Calculated properties

compound & symmetry & system & functional & remark & result \\
\hline
rhombohedral perovskite LAO & - & Mg–vacancy complex (Mg_Al–V_Al) & r²SCAN & the host may rearrange around Mg_Al–v_Al(+2); the host may rearrange around Mg_Al–v_Al(0); a level of Mg_Al–v_Al may be missing & transition level (0/2+) above E_v -0.14 eV \\
Ba2NH (barium nitride hydride) & R-3m & Fe at the Ba position (Fe_Ba) & r2SCAN with HSE06 band edges & - & transition level (3+/4+) above E_v 0.94 eV; transition level (3+/4+) below E_c 1.05 eV \\
Cu3Ga3SiSe8 & P-4 & Cr at the Cu position (Cr_Cu), site 1a at 0 0 0 & DD-RSH-CAM & - & donor level (0/+) above E_v 1.51 eV \\
YSbS3 & P2_1/m & Sb-on-S antisite defect (Sb_S), site 2e at 0.46 0.25 0.33 & DD-RSH-CAM & - & transition level (-/+) above E_v 0.86 eV; transition level (-/+) below E_c 0.60 eV \\
BaSiN2 & Cmce & Fe on Si's site & r2SCAN with HSE06 band edges & - & double donor level (+/2+) above E_v 0.53 eV \\
BiScTe3 & R3m & Zr at the Sc position (Zr_Sc) & HSE06 & - & donor level (0/+) above E_v 0.92 eV; donor level (0/+) below E_c 0.37 eV \\
β-La2WO6 & P2_12_12_1 & W-on-La antisite defect (W_La), site 4a at 0.07 0.08 0.92 & r2SCAN with HSE06 band edges & further charges may be stable & transition level (+/3+) above E_v 3.61 eV; transition level (+/3+) below E_c 1.13 eV; donor level (0/+) above E_v 3.64 eV; donor level (0/+) below E_c 1.11 eV; transition level (2-/0) above E_v 3.75 eV; transition level (2-/0) below E_c 0.99 eV \\
AgCuZnSiTe4 & I-4 & Te vacancy & HSE06 & - & transition level (2-/0) above E_v 0.84 eV; transition level (2-/0) below E_c 0.14 eV \\
BaYCuTe3 & Cmcm & Zr at the Y position (Zr_Y) & HSE06 & further charges may be stable & donor level (0/+) above E_v 0.79 eV; donor level (0/+) below E_c 0.37 eV \\
Lu2WO6 & P2_12_12_1 & W-on-Lu antisite defect (W_Lu), site 4a at 0.01 0.1 0.47 & r2SCAN with HSE06 band edges & further charges may be stable & transition level (2-/0) above E_v 4.28 eV; transition level (2-/0) below E_c 0.68 eV; triple acceptor level (3-/2-) above E_v 4.52 eV; triple acceptor level (3-/2-) below E_c 0.44 eV \\
Cu2MgSnTe4 & I-42m & interstitial H & HSE06 & - & transition level (-/+) above E_v 0.55 eV; transition level (-/+) below E_c 0.38 eV \\
CNAS (Ca3Al3NbSi2O14) & - & Ti at the Nb position (Ti_Nb) & r2SCAN with HSE06 band edges & further charges may be stable & acceptor level (-/0) above E_v 1.68 eV; acceptor level (-/0) below E_c 3.92 eV \\
Ba2InNbO6 (barium indium niobate) & Fm-3m & Nb-on-In antisite defect (Nb_In) & r2SCAN with HSE06 band edges & further charges may be stable & double donor level (+/2+) above E_v 4.11 eV; double donor level (+/2+) below E_c 1.01 eV; donor level (0/+) above E_v 4.15 eV; donor level (0/+) below E_c 0.97 eV; acceptor level (-/0) above E_v 4.17 eV; acceptor level (-/0) below E_c 0.95 eV \\
InAlSb2 & I-42d & H interstitial (H_i) & DD-RSH-CAM & - & transition level (-/+) above E_v 0.60 eV; transition level (-/+) below E_c 0.82 eV \\
Pb(OH)I & Pnma & H vacancy & HSE06 & - & transition level (-/+) above E_v 0.64 eV; transition level (-/+) below E_c 3.04 eV \\
LiBaAs & P-6m2 & Li-on-Ba antisite defect (Li_Ba) & DD-RSH-CAM & further charges may be stable & transition level (-/3+) above E_v 0.12 eV; transition level (-/3+) below E_c 1.22 eV \\
RuSbS & P2_1/c & S vacancy (V_S) & DD-RSH-CAM & - & double acceptor level (2-/-) above E_v 0.62 eV; double acceptor level (2-/-) below E_c 0.68 eV \\
Cd5OS4 & I-4m2 & Li on Cd's site, site 4e at 0 0 0.22 & DD-RSH-CAM & further charges may be stable & acceptor level (-/0) above E_v 1.41 eV; acceptor level (-/0) below E_c 0.86 eV \\
GaAl3P4 & P-43m & Ce at the Ga position (Ce_Ga) & r2SCAN with HSE06 band edges & further charges may be stable & donor level (0/+) above E_v 0.58 eV; donor level (0/+) below E_c 1.73 eV \\
Dy(IO3)3 (dysprosium iodate) & P2_1/c & native O interstitial (O_i) & r2SCAN with HSE06 band edges & 4f levels left out & triple donor level (2+/3+) above E_v 0.12 eV \\
BaTe4O9 & C2/c & vanadium at the Te position, site 8f at 0.11 0.17 0.28 & r2SCAN with HSE06 band edges & - & donor level (0/+) above E_v 2.46 eV; donor level (0/+) below E_c 1.84 eV; acceptor level (-/0) above E_v 2.69 eV; acceptor level (-/0) below E_c 1.60 eV; double acceptor level (2-/-) above E_v 2.71 eV; double acceptor level (2-/-) below E_c 1.59 eV \\
chalcopyrite copper indium telluride & - & In vacancy (V_In) & HSE06 & further charges may be stable & triple acceptor level (3-/2-) above E_v 0.67 eV; triple acceptor level (3-/2-) below E_c 0.36 eV \\
Ba4Bi2O & I4mm & O vacancy (V_O) & DD-RSH-CAM & further charges may be stable & double donor level (+/2+) above E_v 0.16 eV; double donor level (+/2+) below E_c 0.96 eV \\
chalcopyrite BeGeAs2 & - & Ni at the Ge position (Ni_Ge) & HSE06 & - & acceptor level (-/0) above E_v 0.12 eV; acceptor level (-/0) below E_c 1.18 eV; double acceptor level (2-/-) above E_v 0.70 eV; double acceptor level (2-/-) below E_c 0.59 eV \\